Computed values

Compound	Space group	Case	Functional	Remark	Result
In1 Ni4 Sb1	P-6m2, no. 187	spin-orbit: if heavy	the Boltzmann equation for a metal (on r2SCAN's electron-phonon coupling, with PBEsol's spin-orbit correction)	-	resistivity due to electron-phonon scattering at 300 K 22.95 micro-ohm cm; lowest principal value of ρ_e-ph at 300 K from r2SCAN with any correction for spin-orbit interaction 18.97 micro-ohm cm; resistivity along the most resistive direction divided by that along the least resistive (r²SCAN, any spin-orbit correction included) 2.09; electron λ_mfp (300 K, r2SCAN, any SOC correction applied) 4.7 nm; electron Drude lifetime τ_D at T = 300 K from r2SCAN, with spin–orbit correction if any 9.9 fs; 300 K resistivity of 8-nm-wide square nanowires from r2SCAN, corrected for spin-orbit interaction where applicable 26.9 micro-ohm cm
LaCu3Se3	P-31m	-	HSE06	-	E_form -1.00 eV per atom
Ag1 Hf1 Rb1 Te3	P21/m, no. 11	-	r2SCAN+rVV10	-	ρ 6.57 g/cc; signed distance to the hull of all other phases (positive above) -17 meV/atom; crystal binding energy relative to isolated atoms 3.94 eV per atom
Al1 Cu2 In1 Se4	I-4, no. 82	-	r2SCAN, Reuss's bound at 300 K	-	r2SCAN Reuss-averaged bulk modulus at 300 K 63.6 GPa
C1 Mn6 N1 Sn2	P4/mmm, no. 123	-	r2SCAN, quasi-harmonic to first order	-	average linear CTE at 300 K (r2SCAN) 13.3 ppm/K; r2SCAN average linear TEC in the range 300–1000 K 14.5 ppm/K; Grüneisen γ (300 K, r²SCAN) 1.44; α_V B_T (300 K, r²SCAN) 3.81 MPa/K
Co1 Ga4 Sr1	Pmma, no. 51	-	anisotropic Eliashberg theory in r2SCAN	-	anisotropic Eliashberg Tc with the r2SCAN functional (incl. SOC correction, if any) 0.6 K
Co2 Fe15 Nd2	R-3m, no. 166	-	r²SCAN	-	G 58 GPa; elastic modulus 152 GPa
Al2 Te6 Zn3	R3, no. 146	(10-10) surface	r²SCAN	may be polar	γ_surf 0.41 J/m2
Ga1 N3 Sr3	P63/m, no. 176	-	r²SCAN	-	net spin moment 0.00 μB/atom
LiSb3O8	P21/c	temperature: 300	Boltzmann equation in r2SCAN	-	average lattice thermal conductivity at 300 K (r2SCAN) 8.08 W/(m·K); lowest principal lattice thermal conductivity at 300 K from the phonon Boltzmann equation with r2SCAN force constants 6.89 W/(m·K); κ_L anisotropy (max/min) at 300 K from the r²SCAN phonon BTE 1.43; mean ratio of phonon line width to phonon frequency at 300 K (DFT-BTE, r2SCAN) 1.27 %; wave-like tunneling fraction of the lattice thermal conductivity at 300 K from the Boltzmann transport equation with r2SCAN 5.61 %
C2 In2 Nb1 Ti3	P3m1, no. 156	-	r2SCAN, with independent particles	-	film k at 365 nm 2.25; film refractive index at 365 nm 2.83
Bi1 Mg2 Na3 O6	C2/m, no. 12	-	r2SCAN+rVV10	-	average volume per atom 11.4 Å³/atom
AuGe4	Ccce	-	Meep, on r2SCAN	-	wire-grid polarization extinction ratio (PER) at 193 nm 11.4 dB; transmittance of the wire-grid polarizer at 193 nm 29 %
thallium(I) arsenate	P63, no. 173	-	G0W0 with the Bethe-Salpeter equation (from r2SCAN)	-	lowest direct exciton energy (G0W0+BSE) 4.10 eV; computed exciton binding energy included in the optical gap 0.33 eV
Hg1 In1 Na1	Pnma, no. 62	-	r²SCAN	-	ρ 7.23 g/cc; signed distance to the hull of all other phases (positive above) -2 meV/atom; electronic DOS g(E_F) 0.27 per eV per atom
BaPd5P3	Cmcm	-	r²SCAN	-	average volume per atom 17.5 Å³/atom